Simulation summary

crystal & case & theory & remark & Hf 4f7/2 binding energy (referenced to the vacuum level of the adsorbate-free surface, calibrated to one measured line) [eV] \\
\hline
aminated monoclinic HfO$_2$(001) slab with 3.8 NH$_2$ and 3.8 OH per nm², both in bridge sites & surface Hf atom (bonded to 6 O, and to O of the adsorbate; 1.6 Å below the adsorbate-free surface's top heavy atom) beside reacted atomic O (turned into H2NO (with NH2 from the slab, on Hf)), θ = 0.95 nm⁻² & PBEsol ΔSCF on r2SCAN+rVV10 geometries & its lab check passed, but had no case like this; the surface is metastable, as it has a lower form; its calibration, in a metal, may not carry over; other products may be lower; less sure for a transition metal in a compound & 20.40 \\